First-principles data

compound; space group; case; functional; result
CsCl-type MgLi; -; -; SevenNet-0 (machine-learned potential); bulk modulus 28 GPa
MgSiO3; Imm2; started as Imm2; PBE+D3; harmonic mean of the directional hole effective masses 1.223 m_0
GaAl4P5; R3m; +3% biaxial strain in the (0001) plane, other dimensions held; PBE; calculated lowest direct bandgap 1.625 eV
GeSSe; Pc; -; PET-OMat-S+D3(BJ) (machine-learned potential); "isotropic shear modulus μ (Hill approximation) 17.21 GPa; VRH-averaged elastic modulus E 41.31 GPa; largest normal-mode wavenumber at the simulation cell's Brillouin-zone center 377.4 1/cm; energy relative to the ordered I212121 structure 1.926 meV/atom"